With the Boltzmann equation for a metal (r2SCAN, scaled by Ziman's formula, with PBEsol's spin-orbit correction), we obtain for fcc iridium a r2SCAN Ziman electron-phonon resistivity at 77 K, SOC-corrected where applicable of 0.80 micro-ohm cm. Calculations on HfPd<sub>8</sub> (#139) with the Boltzmann equation for a metal (r2SCAN, scaled by Ziman's formula, with PBEsol's spin-orbit correction) yield a r2SCAN Ziman electron-phonon resistivity at 77 K, SOC-corrected where applicable of 1.68 micro-ohm cm. With the Boltzmann equation for a metal (r2SCAN, scaled by Ziman's formula, with PBEsol's spin-orbit correction), we obtain for Os2B (P63/mmc) (spin-orbit: if heavy) a r2SCAN Ziman electron-phonon resistivity at 77 K, SOC-corrected where applicable of 1.14 micro-ohm cm. Calculations on ThRhPd2 (P4/mmm) (spin-orbit: if heavy) with the Boltzmann equation for a metal (r2SCAN, scaled by Ziman's formula, with PBEsol's spin-orbit correction) yield a r2SCAN Ziman electron-phonon resistivity at 77 K, SOC-corrected where applicable of 2.46 micro-ohm cm.